Ti2MoPt (space group P4/mmm)
functional: OFR2
density of states within about 0.4 eV of the Fermi energy: 0.701 states/eV per atom

Nb4AgSnC2 (space group P-6m2, #187), (11-20) slab, 6.3 Å film
functional: r2SCAN+D3(BJ)
density of states within about 0.2 eV of the Fermi energy: 0.616 states/eV per atom

Au2Cu3 (space group R-3m, #166), (0001) slab, 10.7 Å film
functional: PET-MAD-S 1.6 (machine-learned potential)
surface energy per unit area: 1.27 J/m2
experimental value: Cu0.6Au0.4 (alloy): mean surface energy 0.93 J/m² (1123 K)

Fe2Co5Ni2Si (space group P4/mmm), (110) surface, 5.2 Å film
functional: PBEsol
work function φ: 4.86 eV

CdZn3Se2Te2 (space group P3m1), (11-20) surface, 8.4 Å film
functional: r2SCAN
IP: 5.72 eV

GeSbTe3, point defect Se_Sb in a sheet, 1 in 8
functional: r2SCAN+SOC
density of states within about 0.4 eV of the Fermi energy: 0.437 states/eV per atom

TiNb3CN3 (space group R3m, #160)
functional: SevenNet-0 (machine-learned potential)
E_f: -1.04 eV atom⁻¹

RhZnSn (space group F-43m, #216), (1 1 0) slab, 6.4 Å film
functional: PBEsol
calculated bandgap energy: 0.00 eV

MoSiC2 (space group R3m, #160), (11-20) slab, 4.6 Å film
functional: r2SCAN
surface energy per unit area: 1.95 J/m2

Ti8Al (space group I4/mmm, #139), (0 0 1) slab, 5.9 Å film
functional: PBEsol
work function φ: 3.92 eV

Fe5Co6Al, (001) film, about 12 Å thick ({110} on the underlying cubic axes)
functional: r2SCAN
magnetization M: 2.00 μB/atom

Ti3N (space group R-3c, #167), (10-10) slab, 7.3 Å film
functional: HSE06
work function φ: 3.15 eV

Mg2HfPt3 (space group P-3m1, #164), (10-10) slab, 11.8 Å film
functional: r2SCAN
work function φ: 3.79 eV

uranium borocarbide (space group Cmcm, #63), (1 0 0) slab, 7.2 Å film
functional: PBEsol
surface energy per unit area: 2.98 J/m2

ordered Cd0.25Hg0.75Se0.25S0.75 (space group R3m, #160)
functional: Stillinger-Weber (force field)
G_VRH: 26.27 GPa
isotropic Young's modulus in the Voigt–Reuss–Hill (VRH) scheme: 69.13 GPa
highest Γ-point phonon frequency of the simulation cell: 351.8 cm⁻¹
ΔE_mix vs. P-43m CdHg3Se4 and P-43m CdHg3S4: 3.137 meV per atom
Poisson's ratio νH in the Hill approximation: 0.316
longitudinal sound velocity vl (polycrystalline): 3.690 km s⁻¹

Ca5Cu2In (space group Fmmm, #69), point defect Mg_In, 1 in 4
functional: r2SCAN
density of states within about 0.4 eV of the Fermi energy: 0.637 states/eV per atom